Calculated properties

When an In atom (bonded to 5 O; 2.79 Å from the defect) at interstitial H (charge -1; as H on metal; nearest metals Zn at 1.8 Å, In at 1.9 Å, In at 2.8 Å, Ga at 2.8 Å and In at 3.1 Å) in amorphous InGaZnO4 of low density (5.24 g/cm³) is calculated with LAK on r2SCAN geometries (remark: such values missed their lab check, which had only other elements; a learned potential made the glass; usually not the lowest form at this charge), the quadrupole coupling C_Q of ¹¹⁵In is 127 MHz.